DFT results

crystal, space group, functional, mean atomic volume [Å^3/atom]
Nb2CuC, R-3m, HSE06, 13.9